Computed values

DFT-r2SCAN gives germanium impurity at the CSL Σ5 (310)[001] symmetric tilt boundary in fcc iridium (lowest-energy interstitial site, one solute atom per 0.94 nm²) (remark: this method missed its lab check) a segregation energy from a substitutional site in bulk Ir (negative if bound) of -0.50 eV.
DFT-r2SCAN gives Zr segregant at the coincidence interface between Ir(111) and β-Si3N4(0001) (ground-state interstitial site, one solute per 1.60 nm² of interface, 25:3 surface-cell match, rotation angle 30°, Si3N4 under 3.2% and 3.2% in-plane strain) (remark: not checked against measurements; an idealized interface, with no sites tried inside the Si3N4) a segregation energy from a substitutional site in bulk Ir (negative if bound) of -2.01 eV.
DFT-r2SCAN predicts that interfacial Ag in the Ir(111)/Ti-TiN(111) coincidence interface (Ti-terminated TiN) (substitution at the most open Ir site, coverage one solute per 1.02 nm², 16 and 13 surface cells matched, relative rotation 13.9°, TiN strained 0.8% and 0.8%) (remark: not checked against measurements; an idealized interface, with no sites tried inside the TiN) has a segregation energy from a substitutional site in bulk Ir (negative if bound) of -0.23 eV.
RPBE gives phosphorus at the coincidence-lattice interface of iridium (111) with the nitrogen-terminated (0001) face of WC-type TaN (1 solute per 1.02 nm², 16:13 surface unit cell match, twist angle 13.9°, TaN strain 2.7% and 2.7%) (remark: not checked against measurements; an idealized interface, with no sites tried inside the TaN) a segregation energy from a substitutional site in bulk Ir (negative if bound) (most stable site) of -2.41 eV.